The (102) surface of BaIrGa6 [P4/mmm] was studied in r2SCAN meta-GGA, where its E_surf equals 0.92 J m⁻². The (103) surface of RaCu2O2 [I41/amd] was studied in r2SCAN meta-GGA (remark: may be polar), where its E_surf equals 0.74 J m⁻². Within r2SCAN meta-GGA, the (0001) surface of KBaHg6 [P-6m2] is found to have an E_surf of 0.36 J m⁻². Within r2SCAN meta-GGA, antiperovskite AlEr3C (210) is found to have an E_surf of 1.66 J m⁻². Within r2SCAN+rVV10, the (112) surface of Cu2TeCl [I-42d] is found to have an E_surf of 0.15 J m⁻². Within DFT (PBEsol), tetragonal Pd2PrAs2 (104) [I4/mmm, No. 139] is found to have an E_surf of 0.86 J m⁻². tetragonal Y2Si (110) [I4/mmm, No. 139] was studied in r2SCAN meta-GGA, where its E_surf equals 1.07 J m⁻². Within r2SCAN meta-GGA, tetragonal CuTiSiAs (112) [P4/nmm, No. 129] is found to have an E_surf of 1.29 J m⁻². The (221) surface of Sc2AlSi2 [P4/mbm] was studied in r2SCAN meta-GGA, where its E_surf equals 1.45 J m⁻². Within r2SCAN meta-GGA, orthorhombic Ti3GeO8 (101) [C222, No. 21] is found to have an E_surf of 0.79 J m⁻². tetragonal InCo6Ge (113) [P4/mmm, No. 123] was studied in r2SCAN meta-GGA, where its E_surf equals 1.70 J m⁻². tetragonal CuZrSiAs (111) [P4/nmm, No. 129] was studied in r2SCAN meta-GGA, where its E_surf equals 1.51 J m⁻².